Calculations on B1 K1 O6 Si2 (space group I41/a) with r2SCAN+rVV10 yield an E_form of -2.9 eV/atom.
With r2SCAN, we obtain for B3 Bi1 O6 (space group P2/c) a magnetic moment per atom of 0.0 μB/atom.
With r2SCAN, we obtain for Li7 Sn2 (space group Cmmm) a hyperbolic bandwidth of 0.38 eV, a chroma of 4, a CIE 1976 lightness (L*) of 77, a color coordinate a* of -2, a b* (yellowness/blueness) of 4 and a smallest principal plasma frequency ħω_p of 1.24 eV.
With r2SCAN, we obtain for Zn3(BO3)2 (space group Pnnm) a conduction-band effective mass of 0.40 m_e.
With HSE06, we obtain for ScSCl (space group Pmmn) a calculated bandgap of 3.1 eV.
Calculations on Ba1 H2 In2 (space group P-3m1) with HSE06 with spin-orbit coupling yield a signed inversion gap at the HSE06 level (positive if normal, negative if inverted) of 0.29 eV, an energy gap Eg from HSE06 with spin-orbit interaction of 0.00 eV and a HSE06 topological band gap of 0.00 eV.
With r2SCAN+rVV10, we obtain for Ba3SbI3 (space group Pmmm) a calculated bandgap of 1.3 eV.
With optB86b-vdW, we obtain for BeHCO (space group P-3m1) an E_form of -1.4 eV/atom.
Calculations on BeSnF4 (space group Pmn21) with r2SCAN yield an E_form of -2.9 eV/atom.
Calculations on N1 S1 Ta1 (space group Pmmn) with r2SCAN+D4 yield a magnetic moment per atom of 0.0 μB/atom.
Calculations on Bi1 Pb1 Se4 Y1 (space group P2/m) with r2SCAN (remark: without LO-TO splitting) yield a highest phonon wavenumber at q = 0 (without LO–TO splitting) of 192 cm⁻¹.
With r2SCAN+rVV10, for the best-conducting or the mean polarisation, we obtain for Cl2 O1 W1 (space group C2/m) (wavelength: 760, thickness: 10) a lowest plasmon energy for the most conductive or the average polarisation of 2.72 eV and a photon energy at which the imaginary part of the interband dielectric function reaches 1 (highest-conductivity polarization or polarization average) of 3.76 eV.
Calculations on Ge3 S7 Se5 Zn6 (space group P1) with an independent-particle absorption spectrum (r2SCAN, shifted to HSE06's gap) yield an optical anisotropy Δn (589 nm) of 0.034, an optical constant n at 589 nm of 2.67 and a calculated offset of the absorption edge above Eg of 0.06 eV.
Calculations on O2 Pd1 Rb2 (space group I4/mmm) with r2SCAN yield an E_form of -1.0 eV/atom.
With r2SCAN, of the electrons alone, at long wavelengths, we obtain for Na11Te4F3 (space group I4mm) an index of refraction (n) of 1.954 and a birefringence of 0.041.
With HSE06, we obtain for Na2 O6 Ti1 W1 (space group R3) a calculated Eg (direct) of 3.80 eV, a calculated fundamental gap including spin–orbit effects of 3.72 eV, a calculated density of 5.52 g/cm^3 and a decomposition energy (negative if stable) of 28 meV atom⁻¹.
With r2SCAN, we obtain for Au3 Bi1 Hg2 (space group R3m) a magnetic moment per atom of 0.0 μB/atom.
Calculations on Ac3ScO6 (space group P21/c) with r2SCAN yield a magnetic moment per atom of 0.0 μB/atom.
With r2SCAN+rVV10, we obtain for K3Ta3O6(BO3)2 (space group P-62m) an E_form of -2.9 eV/atom.
Calculations on PaPtP (space group P63/mmc) with PBE yield a volume of 19 Å³ per atom.
With rev-vdW-DF2, we obtain for alpha-SnS (space group Pnma) an E_exf of 31.0 meV/Å².
Calculations on B1 La1 N2 (space group P21) with PBE0 yield an electronic band gap at the PBE0 level of 3.63 eV.
With r2SCAN, we obtain for Cs2LiAsO4 (space group Cmc21) a calculated density of 4.55 g/cm^3, a decomposition energy (negative if stable) of -10 meV atom⁻¹ and an E_coh per atom of 4.09 eV/atom.
Calculations on F4 Pb1 (space group I4/mmm) with r2SCAN yield a calculated density of 6.40 g/cm^3, a decomposition energy (negative if stable) of 20 meV atom⁻¹ and an E_coh per atom of 3.31 eV/atom. Experiment gives it a density of 6.7 g/cm³ and a cohesive energy of 3.02 eV per atom (heats of formation).